Simulation summary

Formula; Symmetry; Functional; ρλ along the c-axis [10⁻¹⁶ Ω m²]
heazlewoodite (Ni3S2); -; DFT-PBE; 18.54
lanthanum copper silicide (LaCu2Si2); No. 139; DFT-PBEsol; 14.42
LaPd2As2; I4/mmm; DFT-PBE; 13.45
IrRhNiAl3 intermetallic; No. 156; DFT-PBEsol; 12.32